{"formula": "hydroxylated anatase TiO2(001), with 4.7 terminal OH per nm²", "case": "Ti atom (in C3H9O3Ti; bonded to 3 O, and to 2 O of the surface) of the adsorbed product of the step O-H* + Ti(OMe)4 → O-Ti(OMe)3* + MeOH, coverage 0.78 per nm²", "xc": "HSE06 ΔSCF on r2SCAN+rVV10 geometries", "remark": "its lab check passed, but had no case like this; the real surface's full reconstruction is left out; its calibration, in a metal, may not carry over; the product may have lower forms; less sure for a transition metal in a compound", "E_B(Ti 2p3/2) (adsorbate-free surface E_vac = 0, calibrated to one experimental line) [eV]": 463.30}
{"formula": "atomic O adsorbed on Si-terminated IrSi(011) (axes b < a < c) precovered with 15.3 Si per nm²", "case": "1.57 nm² cell", "xc": "optB88-vdW//rev-vdW-DF2", "remark": "the same calculation in rev-vdW-DF2 missed its lab check on clean surfaces; the layer is metastable", "ΔE_f [H2O(g)/H2(g) reference] [eV]": -1.60, "ΔΔE_ads vs. clean surface (positive = weaker binding) [eV]": -1.67}